DFT results

| compound | symmetry | case | theory | remark | e²qQ/h for ¹⁷O [MHz] | N↑ − N↓ in the atom's Voronoi cell [electrons] |
|---|---|---|---|---|---|---|
| HfO2 (hafnium oxide) | Pca21, #29 | N_O-Sc_Hf pair, charge +3, spin 1/2, on the O site with 3 Hf at a mean 2.10 Å, about C1 symmetry, nucleus: O with 4 Hf at 2.12 to 2.28 Å, 2.51 Å from the atom with the most spin | r2SCAN on HSE06 geometries | the electron may be partly the host's own | -1.44 | 0.020 |